DFT results

butanal adsorbed on α-cristobalite SiO2(101) with 2.4 OSiMe3 and 2.4 OH per nm², adsorbed without dissociation, 0.61/nm²; rev-vdW-DF2//r2SCAN+rVV10 (remark: not checked against measurements; distant slab atoms move, so it may depend on the cell's size; one of several forms of this termination; at best metastable, as a reacted form is lower in r2SCAN+rVV10); adsorption energy E_ads (negative = exothermic): -0.69 eV
H₂ adsorbed on Cl-terminated Si(100)-(2×1) with one Cl per dimer atom, adsorbed without dissociation, 0.85/nm²; ωB97M-V//r2SCAN+rVV10 (remark: not checked against measurements); adsorption energy E_ads (negative = exothermic): -0.05 eV
aniline adsorbed on Ir(111), with a quarter layer of O in fcc hollows (2×2), adsorbed without dissociation, 0.98/nm²; vdW-DF2 (remark: not checked against measurements; a bond of the surface opens); adsorption energy E_ads (negative = exothermic): -0.11 eV
Si(nPr)Cl3 adsorbed on hydroxylated anatase TiO2(001), with 4.7 terminal OH per nm², adsorbed without dissociation, 0.78/nm²; RPBE-D3//r2SCAN+rVV10 (remark: not checked against measurements; the real surface's reconstruction is left out); adsorption energy E_ads (negative = exothermic): -0.32 eV
Ti(OiPr)4 adsorbed on fluorinated α-Al2O3(0001), with 15.3 bridging F per nm², adsorbed without dissociation, 0.73/nm²; r2SCAN+rVV10 (remark: not checked against measurements); adsorption energy E_ads (negative = exothermic): -0.82 eV
CF on amorphous HfO₂ with 6.7 OH/nm², adsorbed without dissociation, 0.84/nm²; HSE06-D3//r2SCAN+rVV10 (remark: not checked against measurements; one small patch, and a learned potential made the glass; at best metastable, as a reacted form is lower in r2SCAN+rVV10; a bond of the surface opens); adsorption energy E_ads (negative = exothermic): -2.58 eV
Si(nPr)(OMe)3 adsorbed on Mo(110), with half a layer of O in threefold hollows (2×1), adsorbed without dissociation, 0.55/nm²; vdW-DF2 (remark: not checked against measurements); adsorption energy E_ads (negative = exothermic): -1.21 eV
phenol adsorbed on Ru(0001), with a full layer of H in fcc hollows, adsorbed without dissociation, 0.99/nm²; rev-vdW-DF2 (remark: not checked against measurements); adsorption energy E_ads (negative = exothermic): -0.58 eV
HfCp2Cl2 adsorbed on β-Si3N4(0001) with 6.0 F and 6.0 NH per nm², adsorbed without dissociation, 0.67/nm²; r2SCAN+rVV10 (remark: not checked against measurements); adsorption energy E_ads (negative = exothermic): -0.71 eV
trisilylamine adsorbed on TiN(111), with a full layer of NH in the places of the next N, adsorbed without dissociation, 1.08/nm²; rev-vdW-DF2 (remark: not checked against measurements; an idealized termination); adsorption energy E_ads (negative = exothermic): -0.48 eV
H2 adsorbed on bare Si0.5Ge0.5(100), with buckled dimers (p(2×2)), coverage 0.82 per nm², intact; HSE06-D3//r2SCAN+rVV10 (remark: the same calculation in r2SCAN+rVV10 missed its lab check; one random arrangement of the alloy); adsorption energy E_ads (negative = exothermic): -0.10 eV
Al(C₂H₅)Br₂ adsorbed on the Al-terminated Al₃Ti(110) surface; r2SCAN+rVV10//rev-vdW-DF2 (remark: the same calculation in rev-vdW-DF2 missed its lab check; some starts fell apart, so it may be short-lived); E_ads (negative if bound): -2.01 eV; formation energy (reference phases: Al(s), HBr(g), CH₄(g), H₂(g)): -2.68 eV